We ran r2SCAN+rVV10 on Pd3Cs2Si3 [C2, monoclinic] and found that its formation energy is -0.4 eV/atom.
We ran HSE06 on ordered ZnGeSb0.5P1.5 [C2, monoclinic] and found that its calculated band gap is 1.4 eV.